DFT results

Task: estimate the SG4 result for triclinic SnPbAuI7 (space group P1).
Answer: heat of formation -0.49 eV per atom

Q: What does PET-MAD-S 1.6 (machine-learned potential) give for LaAlCl6 (space group Fm-3m) (remark: without LO-TO splitting)?
A: The top zone-centre optical mode is 372 1/cm.

Task: estimate the PBEsol result for orthorhombic Ti2MoAlN2 (space group Imm2) (at a pressure of 4 GPa).
Answer: N(E) within ~0.2 eV of EF 0.636 states/eV per atom

Q: What does HSE12 give for monoclinic Rb2Li2ThO4 (space group C2/m)?
A: The volume per atom is 16.1 Å^3/atom.

Q: What does TASK give for Sc3In2YN6 (space group P-3m1)?
A: The electron effective mass is 0.55 mₑ.

Q: What does PET-OMAD-S (machine-learned potential) give for orthorhombic Sn2PbSi5 (space group Cmm2)?
A: The heat of formation is 0.21 eV per atom.

Experimentally, unstrained ZnO (zinc blende, F-43m) has a band gap of 3.27 eV.
Task: estimate the HSE12s result for zinc-blende ZnO (uniaxially strained by +1.5% along [001]).
Answer: calculated minimum direct energy gap 2.788 eV

Q: What does optB88-vdW give for orthorhombic Ca2AlSi (space group Amm2) (with the lattice vectors of Ca2GaSi)?
A: The N(E) within ~0.2 eV of EF is 0.343 states/eV per atom and the average Fermi velocity is 3.906 10⁵ m/s.

Q: What does HISS+SOC give for cubic HfNiCuIn (space group F-43m)?
A: The K0 is 149 GPa.

Task: estimate the HSE06 result for RbMgN3O6 (space group R3).
Answer: calculated minimum direct energy gap 4.662 eV

Task: estimate the r2SCAN result for tetragonal CaIrSn (space group P4/nmm) (at a pressure of 6 GPa).
Answer: N(E) within ~0.2 eV of EF 0.434 states/eV per atom

Task: estimate the rSCAN result for tetragonal RhPdZnAl (space group P4mm).
Answer: volume per atom 13.7 Å^3/atom

Q: What does MACE-MPA-0 (machine-learned potential) give for tetragonal Mo2RuNi (space group P4/mmm) (remark: without LO-TO splitting)?
A: The top zone-centre optical mode is 185 1/cm.

Q: What does r2SCAN+rVV10 give for monoclinic Ga2Sc3N5 (space group C2/m) (remark: doubtful: it includes the strain energy of another functional's geometry)?
A: The heat of formation is -1.45 eV per atom.

Task: estimate the r2SCAN result for rhombohedral Sr3VPO8 (space group R3m).
Answer: directionally averaged hole effective mass (harmonic mean) 2.500 mₑ

Q: What does r2SCAN give for cubic Mg2Sc6NO (space group Fm-3m)?
A: The volume per atom is 18.2 Å^3/atom.